A surface Ru atom (bonded to 3 H and 9 Ru, and to N of the adsorbate; 0.3 Å above the adsorbate-free surface's top heavy atom) beside intact adsorbed NO on Ru(0001) slab with H adatoms in threefold fcc sites at full monolayer coverage (0.99 nm⁻² coverage) was studied in PBEsol ΔSCF on r2SCAN+rVV10 geometries (remark: a bond of the surface opens), where its Ru 3d5/2 core-level binding energy (CLBE, Fermi-level reference, aligned to one measured peak) equals 280.01 eV and its Ru 3d5/2 BE shift from the substrate signal equals 0.02 eV.